crystal & symmetry & experiment & functional & calculated bandgap energy [eV] \\
\hline
tetragonal CaTiO$_3$ & I4/mcm, no. 140 & CaTiO3 (Pnma): band gap 3.5 eV (powder) & HSE06 hybrid DFT & 3.84 \\
monoclinic Ca1 Se4 Y2 & P2/m, no. 10 & - & HSE06 hybrid DFT & 1.98 \\